Formula; Method; Remark; Result
Pnna GeAsSe(001) on Pmc21 ScAlN2(010) [wurtzite (10-10)]; r2SCAN+rVV10; -; "ideal work of separation 0.88 J/m²; smallest cross-interface atomic separation 1.92 Å; interfacial dipole 1.83 eV"
ZrCu5 on diamond(001); r²SCAN; -; interfacial energy 3.15 J/m²
LaScO3/LaLuO3 heterojunction, strained to BaSnO3 (001); a dielectric-dependent hybrid + SOC; -; "VBO (LaScO3 − LaLuO3) -0.273 eV; theoretical Eg(LaScO3) 6.044 eV; theoretical Eg(LaLuO3) 6.608 eV"
crystalline Nb3Hf on amorphous ZrO2 with 7 O/nm² between them; r²SCAN; a learned potential made the glass; "workfunction of the detached gate metal 4.274 eV; ideal work of separation with unrelaxed surfaces 2.568 J/m²"
In(101) on a VSi-terminated V3Si(001) substrate; r2SCAN+rVV10; -; "ideal work of separation 2.47 J/m²; work of adhesion (capped at twice the metal surface energy) 1.03 J/m²; contact angle (CA) 0 °; metal–substrate distance 2.20 Å"
Mg2V2O7(001) [P-1]/K2O(111) [Fm-3m] junction; r2SCAN+rVV10; -; "ideal work of separation 0.78 J/m²; smallest cross-interface atomic separation 1.93 Å; interfacial dipole 2.51 eV"
Sn(100) on Ta3N5(110) (pseudobrookite structure); r2SCAN+rVV10 with HSE06 band edges; -; Schottky barrier to the conduction band 0.26 eV
film of SiTe2(10-10) [P-3m1] on ZnSiAs2(110) [I-42d]; r2SCAN+rVV10 with HSE06 band edges; this method failed a lab check: a barrier's change between two metals on one substrate; "Schottky barrier to the conduction band 1.26 eV; Schottky barrier to the valence band 0.43 eV"
Ti5Si3/Si(100) metal-semiconductor junction, with segregated In; r2SCAN with HSE06 band edges; this method failed its lab check; "Schottky barrier to the conduction band 0.40 eV; Schottky barrier to the valence band 0.72 eV"
Ho(10-10) [P63/mmc]/BaTiO3(100) [Amm2] junction; r2SCAN+rVV10; this method failed a lab check: work of separation; ideal work of separation 3.14 J/m²
Bi2O2Se(112) [I4/mmm] on top of Ag4SiO4(111) [P42/n]; r2SCAN+rVV10 with HSE06 band edges; -; VBO (Bi2O2Se − Ag4SiO4) 0.20 eV
BaSiO3(001) [P212121] on top of NbBO4(110) [I41/amd]; r2SCAN+rVV10 with HSE06 band edges; -; "VBO (BaSiO3 − NbBO4) 0.91 eV; CBO (BaSiO3 − NbBO4) 3.07 eV"